First-principles data

Ga3AsSb2 [P3m1], +2.4% uniaxial strain along [1-100]; DFT (LDA); density of states within about 0.2 eV of the Fermi level: 0.031 states/eV per atom; energy relative to the unstrained cell: 4.117 meV/atom; uniaxial stress, positive in tension: 2.139 GPa
zincblende gallium bismuthide [F-43m], +1% uniaxial strain along [110], other dimensions held; DFT-PBEsol; density of states within about 0.2 eV of the Fermi level: 0.101 states/eV per atom; energy relative to the unstrained cell: 0.595 meV/atom; uniaxial stress, positive in tension: 0.713 GPa